Calculated properties

formula & case & theory & ²⁷Al nuclear quadrupole coupling constant (NQCC) [MHz] & Voronoi spin population of the atom [electrons] \\
\hline
AlN (aluminum nitride) & Ge$_\text{Al}$–Ti$_\text{Al}$ pair, charge -1, spin 1/2, about Cs symmetry, nucleus: Al with 4 N at 1.80 to 1.91 Å, 3.05 Å from the atom with the most spin, mean of 2 alike & DD-PBE0 on HSE06 geometries & -6.52 & 0.002 \\
sapphire (Al$_{2}$O$_{3}$) & Mg$_\text{Al}$–Mg$_\text{Al}$ pair, charge 0, spin 1, about Ci symmetry, nucleus: Al with 6 O at 1.83 to 1.98 Å, 1.96 Å from the atom with the most spin, mean of 2 alike & r2SCAN on HSE06 geometries & 2.87 & -0.005 \\